{"formula": "(50-53) twin boundary in WC-type TaN", "xc": "r²SCAN", "remark": "a lower structure may exist", "maximum interstitial hole radius (hole center to nearest nucleus) [Å]": 2.43}